When Ru at the Σ13 (320)[001] symmetric tilt grain boundary in fcc Cu (one solute atom per 0.69 nm²) is calculated with r2SCAN (remark: this method missed its lab check), the E$_{seg}$ at the most favorable segregation site, relative to a substitutional site in bulk Cu (negative if bound) is -0.17 eV.